DFT results

| compound | space group | system | functional | result |
|---|---|---|---|---|
| 3R-MoS2 | R3m | Sn on S's site, on the 3a site with 3 Mo neighbours at a mean 2.40 Å | DD-RSH-CAM | shortest Sn–S bond length, q = +1 2.98 Å; off-center displacement of Sn (charge state +1) 0.78 Å; shortest Sn–Mo bond length, q = 0 2.95 Å; off-center displacement of Sn (charge state 0) 0.70 Å; shortest Sn–Mo bond length, q = -2 2.82 Å; off-center displacement of Sn (charge state -2) 0.54 Å |
| zincblende CdS | - | Sn atom occupying a Cd lattice site | DD-RSH-CAM | shortest Sn–S bond length, q = +2 2.42 Å; off-center displacement of Sn (charge state +2) 0.01 Å; shortest Sn–S bond length, q = +1 2.55 Å; off-center displacement of Sn (charge state +1) 0.06 Å |